Zr₅TiTa₂N₂ (I4/mmm, No. 139) by SevenNet-l3i5 (machine-learned potential) => G_VRH 34.58 GPa, E_VRH 95.51 GPa, Γ-point frequency of the computational cell's topmost phonon branch 546.1 cm⁻¹, Poisson's ratio (Voigt–Reuss–Hill average) 0.381, polycrystalline longitudinal elastic wave velocity vl 4.692 km s⁻¹, transverse sound velocity vt of the polycrystalline aggregate 2.058 km s⁻¹
ScAlSe2Te (Imm2) by SG4 => G_VRH 24.95 GPa, E_VRH 63.60 GPa, Poisson's ratio (Voigt–Reuss–Hill average) 0.275, polycrystalline longitudinal elastic wave velocity vl 4.092 km s⁻¹, transverse sound velocity vt of the polycrystalline aggregate 2.281 km s⁻¹, ΘD (elastic) 259.4 K
GaSi₂GeC₃N (Pm, No. 6) by PET-OMAD-S (machine-learned potential) => G_VRH 148.1 GPa, E_VRH 355.5 GPa, Γ-point frequency of the computational cell's topmost phonon branch 819.8 cm⁻¹, ΔH_mix relative to GaSi₃C₃N (Pm) and GaGe₃C₃N (Pm) -9.140 meV/atom, Poisson's ratio (Voigt–Reuss–Hill average) 0.200, Vickers hardness (empirical model) 22.36 GPa
Na₂SnCl₄ (Cmmm, No. 65) by PET-OMat-S (machine-learned potential) => G_VRH 7.98 GPa, E_VRH 20.28 GPa, Poisson's ratio (Voigt–Reuss–Hill average) 0.271, polycrystalline longitudinal elastic wave velocity vl 3.142 km s⁻¹, transverse sound velocity vt of the polycrystalline aggregate 1.761 km s⁻¹, ΘD (elastic) 191.6 K
K₂AcBiTe₄ (P2/m, No. 10) by r2SCAN => G_VRH 15.32 GPa, E_VRH 38.41 GPa, Poisson's ratio (Voigt–Reuss–Hill average) 0.254, polycrystalline longitudinal elastic wave velocity vl 2.942 km s⁻¹, transverse sound velocity vt of the polycrystalline aggregate 1.690 km s⁻¹, ΘD (elastic) 163.9 K
La₄ZrSc₃Bi₂Sb₂ (C2, No. 5) by PET-OMat-S (machine-learned potential) => G_VRH 25.58 GPa, E_VRH 67.09 GPa, Γ-point frequency of the computational cell's topmost phonon branch 207.4 cm⁻¹, Poisson's ratio (Voigt–Reuss–Hill average) 0.311, polycrystalline longitudinal elastic wave velocity vl 3.708 km s⁻¹, transverse sound velocity vt of the polycrystalline aggregate 1.941 km s⁻¹
Ni₅PdFe₂ (I4/mmm, No. 139) by EAM (force field) => G_VRH 61.54 GPa, E_VRH 162.3 GPa, Γ-point frequency of the computational cell's topmost phonon branch 301.6 cm⁻¹, ΔH_mix relative to Ni₃Fe (Pm3̄m) and Pd₃Fe (Pm3̄m) 32.18 meV/atom, Poisson's ratio (Voigt–Reuss–Hill average) 0.318, polycrystalline longitudinal elastic wave velocity vl 5.044 km s⁻¹
BaEuH₂Cl₂ (Imma, No. 74) by PBEsol => G_VRH 21.75 GPa, E_VRH 55.25 GPa, Γ-point frequency of the computational cell's topmost phonon branch 926.9 cm⁻¹, maximum local spin moment 6.737 μ_B, ΔH_mix relative to EuHCl (P4/nmm) and BaHCl (P4/nmm) 25.08 meV/atom, Poisson's ratio (Voigt–Reuss–Hill average) 0.270
Ag₃PTe₂S₂ (Pc, No. 7) by PET-OMat-S (machine-learned potential) => G_VRH 10.95 GPa, E_VRH 28.88 GPa, Γ-point frequency of the computational cell's topmost phonon branch 504.5 cm⁻¹, Poisson's ratio (Voigt–Reuss–Hill average) 0.319, polycrystalline longitudinal elastic wave velocity vl 2.837 km s⁻¹, transverse sound velocity vt of the polycrystalline aggregate 1.464 km s⁻¹
cadmium silicon diphosphide chalcopyrite by HSE06 => G_VRH 43.64 GPa, E_VRH 111.6 GPa, C11 129.2 GPa, C12 59.55 GPa, C13 66.94 GPa, C33 111.6 GPa
SbAsP₆ (R3, No. 146) by HSE06 => G_VRH 21.79 GPa, E_VRH 55.15 GPa, C11 72.08 GPa, C12 30.79 GPa, C13 25.38 GPa, C33 52.09 GPa
Rb2AsOF5 (I4mm) by PBEsol => G_VRH 7.94 GPa, E_VRH 20.87 GPa, C11 30.48 GPa, C12 13.05 GPa, C13 13.59 GPa, C33 27.79 GPa